formula; case; method; remark; energy change on moving the solute from a substitutional site in bulk Mo to the most stable segregation site [eV]
Mn at the Σ3 (110) twist grain boundary in bcc Mo; one solute atom per 0.84 nm²; PBEsol; the same calculation in r2SCAN missed its lab check; -0.14